First-principles data

formula  system  method  length of the new N-C bond in the product [Å]
H-covered 4H-SiC(0001) with bilayer steps  reaction NH3(g) + H* → NH2* + H2(g) (exchange with a surface group; the two bonds swap partners) at a surface C atom at a step's edge, 2.62 nm² cell  r2SCAN+rVV10  1.50